DFT results

Crystal	Symmetry	System	Theory	Remark	Result	observed
vacancy-ordered double perovskite Cs2TeCl6	-	(1 1 1)-oriented surface, film 18.7 angstroms in thickness	DFT-PBE	-	E_vac − E_VBM 6.15 eV	-
thortveitite (Sc2Si2O7)	C2/m, No. 12	-	DFT-PBEsol	-	εs 10.4	-
Sn4GeSeTe4	Cm	Li substituting for Sn (site 1 of 4), 8.33% Li	DFT-PBE	-	calculated highest occupied to lowest unoccupied eigenvalue gap 0.000 eV	-
FeSi-type RuSi	-	neutral ruthenium vacancy, 32-atom cell, Si-rich growth conditions	SevenNet-0 (machine-learned potential)	-	formation energy E_f -0.17 eV	-
YScInN3	I4mm	(110) surface, 9.5 Å film	DFT-HSE06	-	calculated direct band gap 1.599 eV	-
LiAgS (lithium silver sulfide)	I4/mmm, No. 139	-	DFT-PBE	-	E_f -0.69 eV per atom	-
antifluorite Mg2Sn	Fm-3m	(111) surface, 15.7 Å film	PET-OMat-S (machine-learned potential)	-	surface formation energy 0.43 J/m^2	-
CdZrS3 (cadmium zirconium sulfide)	R-3c, No. 167	-	DFT-PBEsol	-	calculated band gap 0.93 eV	-
HfPtGe2 (hafnium platinum germanide)	Pmn21, No. 31	(1 0 0)-oriented surface, film 7.6 angstroms in thickness	DFT-PBE	-	work function 4.34 eV	-
HfVPd2Ni4Ge4	I4mm	-	MS2	doubtful: it includes the strain energy of another functional's geometry	formation energy referenced to the P4mm phases of HfPdNi2Ge2 and VPdNi2Ge2 10.40 meV per atom	-
WNbS2Se2	P3m1, No. 156	bismuth substitutional on niobium, 1 in every 4 substituted	DFT (LDA)	-	DOS within ~0.4 eV of EF 0.275 states/eV per atom	-
GeSi2	Imma, No. 74	(0 1 0)-oriented surface, H-terminated 11.7 Å slab	DFT-PBEsol	-	electron affinity (EA) 3.67 eV	-
GeSb2Se2Te2	R3m	sheet, 1 layer	rev-vdW-DF2	-	average nearest-neighbour interatomic distance 2.868 Å; z_max − z_min of the atomic positions 10.77 Å; a-axis lattice constant 4.124 Å	-
α-GaN	-	neutral gallium vacancy, 36-atom cell, Ga-rich growth conditions	DFT-PBE	doubtful: it includes the strain energy of another functional's geometry	formation energy E_f 7.41 eV	-
B-Ta2O5	-	-	optB86b-vdW	-	calculated band gap 3.18 eV	Ta2O5 (phase not stated): band gap = 4.2 eV (300 K)
Li2TaNbO6 (lithium tantalum niobium oxide)	R3, No. 146	-	MACE-MPA-0 (machine-learned potential)	-	volume per atom 11.7 Å3/atom	-
AlTaO4 (aluminum tantalum oxide)	I41md, No. 109	(1 1 0)-oriented surface, film 6.9 angstroms in thickness	HSE06@PBE	-	calculated direct band gap 5.394 eV	-
NbP (niobium phosphide)	I41md, No. 109	(1 1 0)-oriented surface, film 4.7 angstroms in thickness	DFT (LDA)	-	surface formation energy 2.44 J/m^2	-
Ti2WSi6	C222	neutral Ti-on-W antisite, 36-atom cell	DFT-PBEsol	-	DOS within ~0.4 eV of EF 0.304 states/eV per atom	-
Mo3Se2S4	-	neutral antisite sulfur on the selenium sublattice in a sheet, simulation box of 36 atoms	DFT-PBE	doubtful	E_vac − E_VBM 5.70 eV	-
intermetallic WAl12	Im-3, No. 204	neutral interstitial aluminum, 26-atom cell, Al-rich growth conditions	DFT-PBEsol	-	formation energy E_f 2.20 eV	-
InGaN2 (indium gallium nitride)	P-4m2, No. 115	neutral gallium vacancy, -0.5% biaxial strain in the (001) plane of the ordered structure, 32-atom supercell	DFT (LDA)	-	total spin magnetic moment of the cell 2.975 μ_B; highest spin magnetic moment among all atomic sites 0.621 μ_B	-
intermetallic Zr4CoAu	I422, No. 97	-	optB88-vdW	-	DOS within ~0.4 eV of EF 1.300 states/eV per atom	-
Ga8Te2Se3S3	P3m1, No. 156	-	PET-OMat-S+D3(BJ) (machine-learned potential)	-	bulk modulus K 30 GPa	-